SiGeO4 (space group I-4m2) / PBE / ΔHf: -2.04 eV per atom
tetragonal ordered PbS0.2Te0.8 (space group I4/mmm) / vdW-DF-C09 / ΔHf: -0.45 eV per atom
Sc3InN4 (space group R-3m) / PBEsol / ΔHf: -1.48 eV per atom
cubic LaK3Br6 (space group Fm-3m) / SevenNet-0 (machine-learned potential) / ΔHf: -1.91 eV per atom
monoclinic AlGaIn2N4 (space group Cm) / r²SCAN+D3(BJ) (remark: doubtful: it includes the strain energy of another functional's geometry) / ΔHf: -0.59 eV per atom
tetragonal Ni3PtMo4 (space group P4/mmm) / PET-OMat-S (machine-learned potential) / ΔHf: -0.07 eV per atom
tetragonal Hf2CaBaO6 (space group P4/mmm) / revPBE (remark: doubtful: it includes the strain energy of another functional's geometry) / ΔHf: -3.24 eV per atom
trigonal Pb2GeTe3 (space group P3m1) / PBE / ΔHf: -0.31 eV per atom
hexagonal GaAlBaO3Cl2 (space group P-62c) / SevenNet-0 (machine-learned potential) / ΔHf: -2.30 eV per atom
Mg2CdZnS4 (space group Pm) / r2SCAN / ΔHf: -1.28 eV per atom
cubic Hf3GeO8 (space group Pm-3m) / r2SCAN / ΔHf: -3.09 eV per atom
tetragonal MgCuPb2O4 (space group P4/mmm) / r2SCAN / ΔHf: -1.05 eV per atom